r²SCAN predicts that hexagonal germanium oxide has a calculated lowest direct bandgap of 4.28 eV. Measurements on GeO2 (P3121) find a band gap of 6.6 eV (hexagonal, quartz type). GGA-PBEsol gives ScHf6N (C2/c, #15) a bulk modulus K of 118 GPa. HSEsol predicts that Zr3Ni3Sb4 (I-43d, #220) has a total magnetic moment per atom of 0.00 μB/atom. the study of a defect (r2SCAN, against HSE06's band edges) predicts that the nickel interstitial in high-temperature barium metagermanate has a formation energy of the defect with the Fermi level at mid-gap, under growth conditions that favour it of 1.25 eV and a ΔE_f of the interstitial (E_F at mid-gap, μ of the pure element) of 1.25 eV. r2SCAN+rVV10 gives the (010) surface of CsP5 (Pmc2_1, #26) a surface energy γ of 0.23 J m-2. r2SCAN+rVV10 predicts that Th2Os2Ga (C2/c, #15) has a surface energy of the most stable facet and termination of 1.54 J m-2 and a work function of the most stable termination of the lowest-energy surface of 3.65 eV. r²SCAN predicts that the (110) surface of Al27P26N (F-43m) has a surface energy γ of 1.00 J m-2. HSE06, as a correction to r2SCAN+rVV10 gives the (010) surface of LiInSe2 (Pna21) a HSE06 ionisation potential (IP) for the lowest-energy facet of 6.63 eV and a depth of the HSE06 conduction band minimum below the vacuum level of 3.98 eV. r²SCAN gives CoIr7 (Fm-3m, #225) a formation energy per atom of 0.00 eV per atom. r²SCAN predicts that MoRu (Cmmm) has a bulk modulus K of 294 GPa. HSE06+D3 gives ordered ZnTe0.75Se0.25 (P-43m, #215) a calculated band gap of 2.15 eV. GGA-PBEsol gives MgZr2O5 (Cmcm, #63) a G-modulus of 60 GPa and an E of 159 GPa. r²SCAN gives the (11-1) surface of arsenopyrite-type OsAsS a surface energy γ of 1.57 J m-2. r2SCAN+rVV10 predicts that Tl4CdI6 (P4/mnc, #128) has a total magnetic moment per atom of 0.00 μB/atom. r²SCAN gives LaRh4Ge6 (I-42m, #121) an average vacancy-set energy of 0.82 eV. r²SCAN predicts that Al4Sb3N (P-43m, #215) has a bulk modulus K of 73 GPa. r²SCAN predicts that Mg2Ni4Ga3 (Cmce) has a total magnetic moment per atom of 0.00 μB/atom. G₀W₀@r2SCAN gives SrSiO3 (P-1) a calculated E_g^G₀W₀ of 7.63 eV. r²SCAN predicts that YGe2 (Cmmm) has an average volume per atom of 21.4 Å³ per atom. r2SCAN+rVV10 predicts that CaMgGeO4 olivine has a ρ_calc of 3.77 g/cm^3, an energy relative to competing phases of 5 meV/atom and an E_coh per atom of 5.52 eV per atom. r2SCAN+U predicts that iron(II) orthogermanate (Fe2GeO4) (Pnma, #62) has a ρ_calc of 5.06 g/cm^3 and an energy relative to competing phases of 34 meV/atom. As measured, Fe2GeO4 (spinel, Fd-3m) has a density of 5.51 g/cm³ (calculated from cell). r²SCAN gives the (211) surface of ZrCu4Ag (F-43m, #216) a surface energy γ of 1.85 J m-2. r²SCAN gives the (101) surface of SrUO3 (Pnma) (remark: may be polar) a surface energy γ of 0.82 J m-2. r²SCAN predicts that the (100) surface of La3AsS3 (P2_13, #198) (remark: on (100), N next to La, H to As) has a dissociative chemisorption energy of NH3 with fragments on neighbouring sites at the r²SCAN level of -1.40 eV. r²SCAN predicts that Ca4HfN4 (P-1, #2) has a calculated lowest direct bandgap of 1.73 eV. r2SCAN+rVV10 predicts that the (01-11) surface of TlSnTe2 (P-3m1, #164) has a work function φ of 4.58 eV. r2SCAN+rVV10 gives a neutral selenium-site vacancy in CdGa4Sb4Se (R3m, #160) a total magnetic moment change ΔM upon vacancy formation of 0.00 μB. r²SCAN predicts that the (11-24) surface of NiAs-type aluminum monophosphide has an ionization potential (IP) of 5.02 eV. r²SCAN gives the (101) surface of YWN2 (Pnma, #62) a surface energy γ of 2.07 J m-2. HSE predicts that GaGeO3 (P-31m, #162) has an average volume per atom of 12.4 Å³ per atom. r²SCAN predicts that a neutral nitrogen-site vacancy in MgIn2N2 (P6_3/mmc, #194) (at the N-rich extreme) has an E_f of 0.88 eV. r2SCAN+U predicts that CaV3O8 (P21/m) (element: O) has a surface oxygen vacancy formation energy of 2.51 eV.